First-principles data

An O atom (bonded to 4 In; 3.07 Å from the defect) at an O vacancy (charge 0; the missing O was bonded to 3 In and 1 Ga; nearest metals In at 1.5 Å, In at 2.4 Å, Ga at 2.5 Å, In at 2.6 Å and In at 2.8 Å) in amorphous In-Ga oxide (In:Ga = 3:1) was studied in HSE06 on r2SCAN geometries (remark: such values missed their lab check; a learned potential made the glass; it may ionize in a larger cell; includes a lasting rearrangement of the glass), where its ¹⁷O quadrupole coupling constant (C_Q) equals 2.92 MHz. Within r2SCAN with semicore states, an O atom (bonded to 1 In and 3 Zn at 1.93 to 2.19 Å) in amorphous multicomponent oxide with In, Ga and Zn cations in a mole ratio of 2:1:3 (pristine, quenched model 7) (remark: such values missed their lab check; a learned potential made the glass) is found to have a ¹⁷O quadrupole coupling constant (C_Q) of -1.98 MHz.